Computed values

formula & space group & theory & result \\
\hline
CsSrGaS3 & Cmcm & r2SCAN+rVV10 & electron effective mass m_n* (density of states) 0.52 mₑ; CB effective density of states at 300 K 9.4e+18 cm⁻³; energy offset of the second conduction band from the first 0.35 eV; effective hole mass 1.4 mₑ; density of states effective mass of holes 3.1 mₑ; N_v at 300 K 1.4e+20 cm⁻³ \\
CeOI & P4/nmm & r2SCAN+rVV10 & electron effective mass m_n* (density of states) 1.9 mₑ; CB effective density of states at 300 K 6.5e+19 cm⁻³; spacing of the two lowest conduction bands in the spin channel of the CBM 0.08 eV; energy separation to the opposite-spin conduction band minimum 0.58 eV; effective hole mass 17 mₑ; density of states effective mass of holes 7.8 mₑ \\
RbTiCl4 & C2/c & r2SCAN+U+rVV10 & electron effective mass m_n* (density of states) 3.5 mₑ; CB effective density of states at 300 K 1.7e+20 cm⁻³; spacing of the two lowest conduction bands in the spin channel of the CBM 0.06 eV; energy separation to the opposite-spin conduction band minimum 0.66 eV; effective hole mass 3.8 mₑ; density of states effective mass of holes 2.6 mₑ \\
NaAgPuCl5 & C2/c & r2SCAN+rVV10 & electron effective mass m_n* (density of states) 11 mₑ; CB effective density of states at 300 K 9.1e+20 cm⁻³; spacing of the two lowest conduction bands in the spin channel of the CBM 0.00 eV; energy separation to the opposite-spin conduction band minimum 1.57 eV; density of states effective mass of holes 17 mₑ; N_v at 300 K 1.7e+21 cm⁻³ \\
Rb2TlUCl8 & P2/m & r2SCAN+U & electron effective mass m_n* (density of states) 13 mₑ; CB effective density of states at 300 K 1.1e+21 cm⁻³; spacing of the two lowest conduction bands in the spin channel of the CBM 0.00 eV; energy separation to the opposite-spin conduction band minimum 0.46 eV; effective hole mass 2.1 mₑ; density of states effective mass of holes 4.2 mₑ \\
CsEr5S8 & C2/m & r2SCAN+rVV10 & electron effective mass m_n* (density of states) 0.84 mₑ; CB effective density of states at 300 K 1.9e+19 cm⁻³; energy offset of the second conduction band from the first 0.44 eV; effective hole mass 1.3 mₑ; density of states effective mass of holes 2.0 mₑ; N_v at 300 K 6.9e+19 cm⁻³ \\
CsRbTe5 & Cm & r2SCAN+rVV10 & electron effective mass m_n* (density of states) 1.4 mₑ; CB effective density of states at 300 K 4.1e+19 cm⁻³; energy offset of the second conduction band from the first 0.53 eV; effective hole mass 0.39 mₑ; density of states effective mass of holes 0.44 mₑ; N_v at 300 K 7.3e+18 cm⁻³ \\
C7H14N2O4 & P-1 & r2SCAN+rVV10 & electron effective mass m_n* (density of states) 7.2 mₑ; CB effective density of states at 300 K 4.8e+20 cm⁻³; energy offset of the second conduction band from the first 0.04 eV; effective hole mass 30 mₑ; density of states effective mass of holes 15 mₑ; N_v at 300 K 1.5e+21 cm⁻³ \\
Li4WO5 & P-1 & r²SCAN & electron effective mass m_n* (density of states) 7.7 mₑ; CB effective density of states at 300 K 5.4e+20 cm⁻³; energy offset of the second conduction band from the first 0.10 eV; effective hole mass 4.0 mₑ; density of states effective mass of holes 9.2 mₑ; N_v at 300 K 7e+20 cm⁻³ \\
Fr2PtS2 & Immm & r2SCAN+rVV10 & electron effective mass m_n* (density of states) 4.3 mₑ; CB effective density of states at 300 K 2.2e+20 cm⁻³; energy offset of the second conduction band from the first 1.21 eV; effective hole mass 1.0 mₑ; density of states effective mass of holes 1.0 mₑ; N_v at 300 K 2.5e+19 cm⁻³ \\
YCuF5 & C2/c & r²SCAN & electron effective mass m_n* (density of states) 26 mₑ; CB effective density of states at 300 K 3.3e+21 cm⁻³; spacing of the two lowest conduction bands in the spin channel of the CBM 3.50 eV; effective hole mass 9.2 mₑ; density of states effective mass of holes 14 mₑ; N_v at 300 K 1.3e+21 cm⁻³ \\
Ca2CrRuO6 & P2_1/c & r2SCAN+U & electron effective mass m_n* (density of states) 2.8 mₑ; CB effective density of states at 300 K 1.2e+20 cm⁻³; spacing of the two lowest conduction bands in the spin channel of the CBM 0.00 eV; energy separation to the opposite-spin conduction band minimum 1.32 eV; effective hole mass 4.3 mₑ; density of states effective mass of holes 7.4 mₑ \\
Rb3Tb3TeS8 & R-3m & r2SCAN+rVV10 & electron effective mass m_n* (density of states) 1.4 mₑ; CB effective density of states at 300 K 4e+19 cm⁻³; energy offset of the second conduction band from the first 0.62 eV; effective hole mass 1.2 mₑ; density of states effective mass of holes 5.2 mₑ; N_v at 300 K 3e+20 cm⁻³ \\
chalcopyrite BeSnN2 & - & r²SCAN & electron effective mass m_n* (density of states) 0.21 mₑ; CB effective density of states at 300 K 2.5e+18 cm⁻³; energy offset of the second conduction band from the first 1.31 eV; effective hole mass 0.81 mₑ; density of states effective mass of holes 1.9 mₑ; N_v at 300 K 6.7e+19 cm⁻³ \\
RbCeTiS4 & P21/m & r2SCAN+rVV10 & electron effective mass m_n* (density of states) 14 mₑ; CB effective density of states at 300 K 1.4e+21 cm⁻³; spacing of the two lowest conduction bands in the spin channel of the CBM 0.00 eV; energy separation to the opposite-spin conduction band minimum 0.30 eV; density of states effective mass of holes 20 mₑ; N_v at 300 K 2.2e+21 cm⁻³ \\
Mn2ZrGe4O12 & P4/nbm & r2SCAN+U & electron effective mass m_n* (density of states) 0.40 mₑ; CB effective density of states at 300 K 6.4e+18 cm⁻³; spacing of the two lowest conduction bands in the spin channel of the CBM 0.45 eV; effective hole mass 13 mₑ; density of states effective mass of holes 9.6 mₑ; N_v at 300 K 7.5e+20 cm⁻³ \\
RhAsP & P2_1/c & r²SCAN & electron effective mass m_n* (density of states) 3.1 mₑ; CB effective density of states at 300 K 1.4e+20 cm⁻³; energy offset of the second conduction band from the first 0.00 eV; effective hole mass 0.39 mₑ; density of states effective mass of holes 0.51 mₑ; N_v at 300 K 9.2e+18 cm⁻³ \\
K3Ag3ZnF8 & R-3m & r²SCAN & electron effective mass m_n* (density of states) 0.60 mₑ; CB effective density of states at 300 K 1.2e+19 cm⁻³; energy offset of the second conduction band from the first 3.45 eV; effective hole mass 31 mₑ; density of states effective mass of holes 27 mₑ; N_v at 300 K 3.6e+21 cm⁻³ \\
InCr3S5 & C2/m & r²SCAN & electron effective mass m_n* (density of states) 4.8 mₑ; CB effective density of states at 300 K 2.6e+20 cm⁻³; spacing of the two lowest conduction bands in the spin channel of the CBM 0.01 eV; effective hole mass 3.9 mₑ; density of states effective mass of holes 4.3 mₑ; N_v at 300 K 2.2e+20 cm⁻³ \\
La3CuSnSe7 & P63 & r2SCAN+rVV10 & electron effective mass m_n* (density of states) 1.3 mₑ; CB effective density of states at 300 K 3.6e+19 cm⁻³; energy offset of the second conduction band from the first 0.37 eV; effective hole mass 1.3 mₑ; density of states effective mass of holes 2.1 mₑ; N_v at 300 K 7.7e+19 cm⁻³ \\
RaMg2H6 & P4/mmm & r²SCAN & electron effective mass m_n* (density of states) 0.40 mₑ; CB effective density of states at 300 K 6.4e+18 cm⁻³; energy offset of the second conduction band from the first 1.33 eV; effective hole mass 0.78 mₑ; density of states effective mass of holes 1.3 mₑ; N_v at 300 K 3.6e+19 cm⁻³ \\
LiTl2ScCl6 & Fm-3m & r2SCAN+rVV10 & electron effective mass m_n* (density of states) 8.8 mₑ; CB effective density of states at 300 K 6.6e+20 cm⁻³; energy offset of the second conduction band from the first 0.00 eV; effective hole mass 1.6 mₑ; density of states effective mass of holes 8.2 mₑ; N_v at 300 K 5.9e+20 cm⁻³ \\
CrGeWO6 & P4_2nm & r2SCAN+U & electron effective mass m_n* (density of states) 6.0 mₑ; CB effective density of states at 300 K 3.7e+20 cm⁻³; spacing of the two lowest conduction bands in the spin channel of the CBM 0.43 eV; effective hole mass 4.9 mₑ; density of states effective mass of holes 10 mₑ; N_v at 300 K 8.5e+20 cm⁻³ \\
C2H6N8O4 & P-1 & r2SCAN+rVV10 & electron effective mass m_n* (density of states) 6.2 mₑ; CB effective density of states at 300 K 3.9e+20 cm⁻³; energy offset of the second conduction band from the first 0.11 eV; effective hole mass 17 mₑ; density of states effective mass of holes 14 mₑ; N_v at 300 K 1.3e+21 cm⁻³ \\